Simulation summary

Task: estimate the r2SCAN+rVV10 result for Cs4In3AlSi2P8 (P222, no. 16).
Answer: mass per unit volume 4.01 g/cm3, energy above the lowest-energy combination of other phases 4 meV atom⁻¹ and atomization energy per atom 3.48 eV per atom

Q: What does DFT (r2SCAN) give for HfTi2B6 (R-3m, no. 166)?
A: The mass per unit volume is 6.94 g/cm3, the energy above the lowest-energy combination of other phases is 25 meV atom⁻¹, the atomization energy per atom is 6.95 eV per atom and the DOS at EF is 0.11 per eV per atom.

Q: What does DFT (r2SCAN) give for LiF (Pnma, no. 62)?
A: The mass per unit volume is 2.46 g/cm3, the energy above the lowest-energy combination of other phases is 93 meV atom⁻¹ and the atomization energy per atom is 4.31 eV per atom.
Experiment gives LiF (Fm-3m) a cohesive energy of 852 kJ/mol (atomization energy of the solid, per formula unit). Experiment gives LiF (halite type, Fm-3m) a density of 2.638 g/cm³ (X-ray density).

Task: estimate the r2SCAN+rVV10 result for Mg2ZnCrN4 (I-42m, no. 121).
Answer: mass per unit volume 3.96 g/cm3, energy above the lowest-energy combination of other phases 38 meV atom⁻¹ and atomization energy per atom 4.21 eV per atom

Q: What does r2SCAN+rVV10 give for Y5Bi2Te4 (R-3m, no. 166)?
A: The mass per unit volume is 6.41 g/cm3, the energy above the lowest-energy combination of other phases is 50 meV atom⁻¹, the atomization energy per atom is 4.78 eV per atom and the DOS at EF is 0.24 per eV per atom.

Q: What does DFT (r2SCAN) give for Ba2SnAs4 (I-42d, no. 122)?
A: The mass per unit volume is 5.09 g/cm3, the energy above the lowest-energy combination of other phases is 58 meV atom⁻¹ and the atomization energy per atom is 3.50 eV per atom.

Q: What does DFT (r2SCAN) give for ReIr2 (Pnma, no. 62)?
A: The mass per unit volume is 22.15 g/cm3, the energy above the lowest-energy combination of other phases is 31 meV atom⁻¹, the atomization energy per atom is 7.48 eV per atom and the DOS at EF is 0.85 per eV per atom.

Q: What does r2SCAN+rVV10 give for BiMgSbO6 (P42nm)?
A: The mass per unit volume is 7.02 g/cm3, the energy above the lowest-energy combination of other phases is 11 meV atom⁻¹ and the atomization energy per atom is 4.43 eV per atom.

Q: What does DFT (r2SCAN) give for Zr5N6 (C2/m)?
A: The mass per unit volume is 6.26 g/cm3, the energy above the lowest-energy combination of other phases is 16 meV atom⁻¹, the atomization energy per atom is 7.04 eV per atom and the DOS at EF is 0.32 per eV per atom.

Task: estimate the DFT (r2SCAN) result for Ca6Ni16Ge7 (Fm-3m, no. 225).
Answer: mass per unit volume 6.68 g/cm3, energy above the lowest-energy combination of other phases 49 meV atom⁻¹, atomization energy per atom 4.29 eV per atom and DOS at EF 0.65 per eV per atom

Q: What does DFT (r2SCAN) give for Hf3NiPdPtAlSnSb (Cm)?
A: The mass per unit volume is 10.81 g/cm3, the energy above the lowest-energy combination of other phases is 20 meV atom⁻¹ and the atomization energy per atom is 5.61 eV per atom.

Task: estimate the DFT (r2SCAN) result for Sc10Zr5Ru10Ag9Si (I4, no. 79).
Answer: mass per unit volume 7.90 g/cm3, energy above the lowest-energy combination of other phases 80 meV atom⁻¹, atomization energy per atom 5.13 eV per atom and DOS at EF 0.38 per eV per atom